Simulation summary

| Crystal | Case | Theory | Remark | Result |
|---|---|---|---|---|
| a-InGaZnO4 at a low density of 5.24 g/cm³ | O atom (neighbours Zn at 1.98 Å (which has 4 O), In at 2.15 Å (4 O), In at 2.20 Å (5 O), In at 2.42 Å (6 O)), sample from quench run 5, no defects, structurally rearranged to lower energy, line broadening of 1 eV, absolute energy scale set by the measured peak of ZnO | r²SCAN with half a core hole | not checked against measurements; a learned potential made the glass | oxygen K-edge photoabsorption cross section at peak 1 of 3 0.97 Mb; σ_abs at O K-edge peak 2 of 3 1.26 Mb; O K-edge absorption cross section at the 3rd of 3 peaks 0.50 Mb |
| amorphous Ga-Zn oxide (Ga:Zn = 5:1) | O atom (of a hydroxyl; neighbours Ga at 1.82 Å (which has 4 O), Ga at 1.97 Å (6 O); H at 0.979 Å; 0.98 Å from the defect) at interstitial H (charge +1; as a hydroxyl; nearest metals Ga at 2.3 Å, Ga at 2.4 Å, Ga at 2.5 Å, Ga at 2.5 Å and Ga at 3.1 Å), 1 eV broadening, energy scale calibrated to ZnO's measured peak | LAK with a full core hole on r²SCAN geometries | not checked against measurements; a learned potential made the glass | oxygen K-edge photoabsorption cross section at peak 1 of 2 1.43 Mb; σ_abs at O K-edge peak 2 of 2 0.66 Mb |
| amorphous In-Zn oxide (In:Zn = 2:1) | O atom (neighbours In at 2.06 Å (which has 6 O), In at 2.10 Å (5 O), In at 2.15 Å (6 O)), defect-free, quenched sample 1, 1 eV broadening, energy scale calibrated to ZnO's measured peak | r²SCAN with half a core hole | not checked against measurements; a learned potential made the glass | oxygen K-edge photoabsorption cross section at peak 1 of 3 1.15 Mb; σ_abs at O K-edge peak 2 of 3 0.76 Mb; O K-edge absorption cross section at the 3rd of 3 peaks 0.78 Mb |
| amorphous In-Ga oxide (In:Ga = 1:5) | O atom (neighbours Ga at 1.89 Å (which has 4 O), Ga at 1.89 Å (4 O), Ga at 1.91 Å (5 O)), defect-free, quenched sample 1, 1 eV broadening, energy scale calibrated to ZnO's measured peak | r²SCAN with a full core hole | not checked against measurements; a learned potential made the glass | oxygen K-edge photoabsorption cross section at peak 1 of 4 1.27 Mb; σ_abs at O K-edge peak 2 of 4 0.97 Mb; O K-edge absorption cross section at the 3rd of 4 peaks 0.92 Mb; oxygen K-edge X-ray absorption cross section at peak 4 of 4 0.39 Mb |
| amorphous In-Zn oxide (In:Zn = 1:2) | O atom (neighbours Zn at 1.94 Å (which has 4 O), Zn at 1.95 Å (4 O), Zn at 1.96 Å (4 O), In at 2.12 Å (6 O)), defect-free, quenched sample 1, 1 eV broadening, energy scale calibrated to ZnO's measured peak | r²SCAN with a full core hole | not checked against measurements; a learned potential made the glass | oxygen K-edge photoabsorption cross section at peak 1 of 3 0.93 Mb; σ_abs at O K-edge peak 2 of 3 0.90 Mb; O K-edge absorption cross section at the 3rd of 3 peaks 0.49 Mb |
| amorphous In-Ga oxide (In:Ga = 2:1) | O atom (neighbours Ga at 1.90 Å (which has 5 O), Ga at 2.01 Å (5 O), In at 2.10 Å (6 O), In at 2.33 Å (6 O)), defect-free, quenched sample 8, 1 eV broadening, energy scale calibrated to ZnO's measured peak | r²SCAN with half a core hole | not checked against measurements; a learned potential made the glass | oxygen K-edge photoabsorption cross section at peak 1 of 3 1.28 Mb; σ_abs at O K-edge peak 2 of 3 1.01 Mb; O K-edge absorption cross section at the 3rd of 3 peaks 0.42 Mb |
| amorphous mixed oxide of indium, gallium and zinc in the atomic proportions 2:1:3 | O atom (neighbours Zn at 1.92 Å (which has 4 O), Zn at 2.02 Å (4 O), In at 2.16 Å (5 O), Zn at 2.16 Å (4 O); 2.25 Å from the defect) at an O vacancy (charge 0; the missing O was bonded to 3 In and 1 Zn; nearest metals In at 1.9 Å, Zn at 2.3 Å, In at 2.4 Å, In at 2.5 Å and Zn at 2.8 Å), broadening of 1 eV, energy axis shifted so the ZnO peak matches experiment | LAK with a full core hole on r²SCAN geometries | not checked against measurements; a learned potential made the glass; it may ionize in a larger cell | oxygen K-edge photoabsorption cross section at peak 1 of 3 0.83 Mb; σ_abs at O K-edge peak 2 of 3 0.76 Mb; O K-edge absorption cross section at the 3rd of 3 peaks 0.95 Mb |
| amorphous mixed oxide of indium, gallium and zinc in the atomic proportions 2:3:1 | O atom (neighbours Ga at 1.94 Å (which has 5 O), Zn at 1.99 Å (4 O), In at 2.15 Å (6 O)), defect-free, melt-quenched sample 5, broadened by 1 eV, energy scale aligned to the experimental peak of ZnO | LAK with a full core hole on r²SCAN geometries | not checked against measurements; a learned potential made the glass | oxygen K-edge photoabsorption cross section at peak 1 of 2 0.86 Mb; σ_abs at O K-edge peak 2 of 2 0.73 Mb |
| amorphous In-Ga oxide (In:Ga = 1:2) | O atom (neighbours Ga at 1.88 Å (which has 4 O), Ga at 1.88 Å (5 O), In at 2.20 Å (5 O); 2.26 Å from the defect) at an O vacancy (charge +2; the missing O was bonded to 2 In and 2 Ga; nearest metals In at 2.0 Å, Ga at 2.3 Å, Ga at 2.4 Å, In at 2.5 Å and In at 3.5 Å), 1 eV broadening, energy scale calibrated to ZnO's measured peak | r²SCAN with a full core hole | not checked against measurements; a learned potential made the glass | oxygen K-edge photoabsorption cross section at peak 1 of 4 1.08 Mb; σ_abs at O K-edge peak 2 of 4 1.00 Mb; O K-edge absorption cross section at the 3rd of 4 peaks 0.70 Mb; oxygen K-edge X-ray absorption cross section at peak 4 of 4 0.53 Mb |
| amorphous mixed oxide of indium, gallium and zinc in the atomic proportions 3:2:1 | O atom (neighbours Ga at 1.93 Å (which has 4 O), Ga at 2.00 Å (5 O), In at 2.17 Å (5 O), In at 2.46 Å (5 O)), defect-free, melt-quenched sample 8, broadened by 1 eV, energy scale aligned to the experimental peak of ZnO | r²SCAN with a full core hole | not checked against measurements; a learned potential made the glass | oxygen K-edge photoabsorption cross section at peak 1 of 3 1.52 Mb; σ_abs at O K-edge peak 2 of 3 0.93 Mb; O K-edge absorption cross section at the 3rd of 3 peaks 0.39 Mb |
| amorphous mixed oxide of indium, gallium and zinc in the atomic proportions 1:2:1 | O atom (neighbours Ga at 1.81 Å (which has 4 O), Zn at 2.04 Å (5 O), In at 2.11 Å (6 O)), defect-free, melt-quenched sample 7, broadened by 1 eV, energy scale aligned to the experimental peak of ZnO | LAK with a full core hole on r²SCAN geometries | not checked against measurements; a learned potential made the glass | oxygen K-edge photoabsorption cross section at peak 1 of 4 1.02 Mb; σ_abs at O K-edge peak 2 of 4 0.74 Mb; O K-edge absorption cross section at the 3rd of 4 peaks 0.81 Mb; oxygen K-edge X-ray absorption cross section at peak 4 of 4 0.62 Mb |
| amorphous GaZnO_x (Ga/Zn = 1/2) | O atom (neighbours Ga at 1.87 Å (which has 4 O), Zn at 1.95 Å (4 O), Zn at 2.01 Å (4 O), Zn at 2.05 Å (4 O)), defect-free, melt-quenched sample 1, broadened by 1 eV, energy scale aligned to the experimental peak of ZnO | r²SCAN with half a core hole | not checked against measurements; a learned potential made the glass | oxygen K-edge photoabsorption cross section at peak 1 of 2 1.46 Mb; σ_abs at O K-edge peak 2 of 2 0.54 Mb |
| amorphous Ga-Zn oxide (Ga:Zn = 1:5) | O atom (neighbours Zn at 1.93 Å (which has 4 O), Zn at 2.01 Å (5 O), Zn at 2.04 Å (4 O), Zn at 2.08 Å (4 O)), defect-free, quenched sample 4, 1 eV broadening, energy scale calibrated to ZnO's measured peak | LAK with a full core hole on r²SCAN geometries | not checked against measurements; a learned potential made the glass | oxygen K-edge photoabsorption cross section at peak 1 of 2 0.93 Mb; σ_abs at O K-edge peak 2 of 2 0.65 Mb |
| amorphous In-Ga-Zn oxide (In:Ga:Zn = 2:1:1) | O atom (neighbours Zn at 1.89 Å (which has 4 O), Zn at 1.89 Å (4 O), In at 2.06 Å (5 O)), defect-free, quenched sample 7, 1 eV broadening, energy scale calibrated to ZnO's measured peak | r²SCAN with half a core hole | not checked against measurements; a learned potential made the glass | oxygen K-edge photoabsorption cross section at peak 1 of 2 1.05 Mb; σ_abs at O K-edge peak 2 of 2 0.71 Mb |
| amorphous InZnO_x (In/Zn = 1/1) | mean spectrum of 8 random O atoms, defect-free, melt-quenched sample 6, broadened by 1 eV, energy scale aligned to the experimental peak of ZnO | LAK with a full core hole on r²SCAN geometries | not checked against measurements; a learned potential made the glass | O K-edge XAS cross section at the maximum of the sole peak 1.02 Mb |
| amorphous In-Zn oxide (In:Zn = 1:5) | O atom (neighbours Zn at 1.90 Å (which has 3 O), Zn at 1.98 Å (4 O), Zn at 2.02 Å (4 O), In at 2.44 Å (6 O); 2.45 Å from the defect) at an O vacancy (charge +2; the missing O was bonded to 4 Zn; nearest metals Zn at 2.0 Å, Zn at 2.1 Å, Zn at 2.3 Å, Zn at 2.5 Å and Zn at 3.3 Å), 1 eV broadening, energy scale calibrated to ZnO's measured peak | LAK with a full core hole on r²SCAN geometries | not checked against measurements; a learned potential made the glass; includes a lasting rearrangement of the glass | oxygen K-edge photoabsorption cross section at peak 1 of 3 0.86 Mb; σ_abs at O K-edge peak 2 of 3 0.91 Mb; O K-edge absorption cross section at the 3rd of 3 peaks 0.35 Mb |